When RbKO6 [C2/m] is calculated with r2SCAN, the cell parameter a is 7.518 Å, the b-axis length is 5.486 Å, the length of lattice vector c is 6.590 Å, the mass density is 2.698 g cm⁻³, the nearest-neighbor distance averaged over all atoms is 1.663 Å and the conventional unit-cell parameter β is 92.52 °.
We ran PBEsol on Ba$_4$Ga$_4$AlSi$_3$ [I$\bar{4}$2m] (remark: doubtful) and found that its mixing enthalpy with respect to P4/nmm BaGaAl and P4/nmm BaGaSi is 6.006 meV/atom.
When Al$_5$N$_4$P [I$\bar{4}$m2] is calculated with PET-OMat-S (machine-learned potential) (remark: without LO-TO splitting), the maximum zone-center phonon frequency (no LO-TO splitting) is 721 cm^-1.
We ran rev-vdW-DF2 on MgY$_3$O [Pm$\bar{3}$m] and found that its lowest zone-centre optic mode frequency (negative when imaginary) is 125.4 cm^-1.